DFT results

gaseous Si(SiMe3)Cl3⁻, doublet, anion of: trichloro(trimethylsilyl)silane / ωB97X-D3(BJ) / lowest Hirshfeld spin population on one Cl atom 0.05 / highest Hirshfeld spin population on one Cl atom 0.16
process e⁻ + RuO2(OH) → RuO2 + OH⁻ (dissociative attachment, gas phase) / r²SCAN-D4//ωB97X-D3(BJ) (remark: not checked against measurements) / thermochemical threshold energy at 0 K 2.16 eV
m-ZrO2 (space group P21/c) with substitutional La at 12.5% and Ge at 6.25% of cation sites plus charge-compensating vacancies at 3.12% of O sites, fully relaxed Zr26La4Ge2O62 supercell, one special quasi-random structure / HSE06 on r²SCAN+rVV10 geometries (remark: not checked against measurements; the polar phase is strongly distorted; a more distorted form of the stress-free polar phase is lower) / highest filled level relative to the polar Pca21 phase's (aligned at the anions) 0.06 eV / lowest empty level relative to the polar Pca21 phase's (aligned at the anions) 0.10 eV
5-layer stack of WSe2 in AbA CaC AbA BcB CbC stacking, stacking notation starts at the bottom, capitals mark anions / r²SCAN+rVV10 (remark: not checked against measurements) / interlayer binding energy (per interface) 22.04 meV/Å² / electrostatic potential step (vacuum above minus below) -49.4 mV / out-of-plane 2D polarization (positive upward) -0.437 pC/m
beta-Si3N4, vacancy–B defect pair (VN–BSi), charge -1, spin 1/2, on the N site with 3 Si at a mean 1.73 Å, about Cs symmetry, nucleus: N with 3 Si at 1.73 to 1.74 Å, 4.3 Å from the atom with the most spin, mean of 2 alike / HSE06 (remark: this charge is never the stable one) / principal ¹⁴N hyperfine value (smallest in size) 3.89 MHz / principal ¹⁴N hyperfine value (middle in size) 3.96 MHz / principal ¹⁴N hyperfine value (largest in size) 4.47 MHz / core-polarization part of the isotropic ¹⁴N hyperfine coupling -0.02 MHz
gas-phase reaction In(OSiMe3)3 → In(OSiMe3)2 + OSiMe3 / r²SCAN-D4//PBE0-D3(BJ) (remark: not checked against measurements) / bond dissociation enthalpy at 298 K 343.3 kJ/mol
isolated neutral Cl–Ir atom pair, lowest-energy state found, classical scattering from the repulsive branch, as a function of c.m. collision energy / scalar-relativistic LDA (remark: not checked against measurements) / momentum-transfer cross section (at 100 eV) 3.95 Å² / momentum-transfer cross section (at 300 eV) 2.56 Å² / momentum-transfer cross section (at 1000 eV) 1.40 Å² / momentum-transfer cross section (at 3000 eV) 0.725 Å²
InGaZnO4 (amorphous), Ga atom (with a share of the trapped electrons; neighbours O at 1.90, 1.95 and 2.03 Å; nearest metal Zn at 2.57 Å; 1.79 Å from the defect) at an O vacancy holding one H (charge -1; as H on metal; the missing O was bonded to 2 Ga and 1 Zn; nearest metals Zn at 1.6 Å, Ga at 1.8 Å, Ga at 1.9 Å, Zn at 3.2 Å and In at 3.3 Å) / HSE06 ΔSCF on r²SCAN geometries (remark: not checked against measurements; a learned potential made the glass; it may ionize in a larger cell; metals trap two of the electrons, and in HSE06 such forms are almost never as stable as charge +1; without the cell's charged background, about 0.2 eV higher per unit of positive charge) / core-level Ga 2p binding-energy shift (relative to its element's mean in the defect-free film) -0.63 eV